- V6WRu [P4/mmm]: GGA-PBEsol density of states within about 0.2 eV of the Fermi level 0.955 states/eV per atom